According to DFT-r2SCAN, Na2Pb3 (space group P4132) has a density ρ of 7.73 g/cm3, a decomposition energy (negative if stable) of 65 meV per atom, a cohesive energy of the solid of 2.28 eV per atom and a DOS at E_F of 0.29 per eV per atom.
Experiment gives NaBF4 (phase not stated) a density of 2.47 g/cm³ (298 K, orthorhombic crystals). At the DFT-r2SCAN level, sodium fluoroborate (space group I-4, No. 82) shows a density ρ of 2.48 g/cm3 and a cohesive energy of the solid of 4.93 eV per atom.
According to DFT-r2SCAN, glaserite-type K3ScV2O8 has a density ρ of 3.06 g/cm3, a decomposition energy (negative if stable) of -32 meV per atom and a cohesive energy of the solid of 5.55 eV per atom.
At the r2SCAN+rVV10 level, Ba3SrB8O16 (space group P2, No. 3) shows a density ρ of 3.74 g/cm3, a decomposition energy (negative if stable) of 24 meV per atom and a cohesive energy of the solid of 6.66 eV per atom.